Simulation summary

crystal	system	method	remark	reactive adsorption energy from the gas (negative if exothermic) [eV]
CH2 on α-cristobalite SiO2(101) with 4.9 single silanols per nm²	coverage 0.61 per nm², reacted: CH3 (with H from the surface, on O)	r2SCAN+rVV10	this method missed its lab check; other products may be lower	-3.76
HCOOH-adsorbed hydroxylated m-HfO2 (-111) surface, 2.3 bridging and 2.3 terminal OH groups/nm²	coverage 0.76 per nm², reacted: split into CHO2 (on Hf) and H (on O), 1 O-H bond opened	rev-vdW-DF2//r2SCAN+rVV10	not checked against measurements; other products may be lower	-2.17